Calculated properties

SCAN gives Cs2PtSSe [Imm2, #44] a formation energy from the elements of -1.09 eV per atom.
PET-OMat-S (machine-learned potential) predicts that Li4Al2GaBSe8 [C2, #5] has an average volume per atom of 22.4 Å^3/atom.